Compound  Space group  Functional  Lowest optical phonon at the zone centre (negative if imaginary) [cm⁻¹]
D022 TiAl3  I4/mmm  LDA  203.2